Calculated properties

hexagonal ReYC2 (space group No. 194) by DFT (r2SCAN) → density 10.31 g/cm3, energy relative to competing phases 188 meV atom⁻¹, cohesive energy (E_coh) 6.91 eV per atom, electronic density of states at the Fermi level N(E_F) 0.08 per eV per atom
tetragonal Ni2Mn (space group No. 141) by DFT (r2SCAN) → density 8.29 g/cm3, energy relative to competing phases 40 meV atom⁻¹, cohesive energy (E_coh) 4.37 eV per atom, electronic density of states at the Fermi level N(E_F) 0.51 per eV per atom